Calculated properties

Compound, Space group, Functional, Mean atomic volume [A^3/atom]
Rb5TlCl2Br4, "Cm, #8", HSE06 hybrid DFT, 40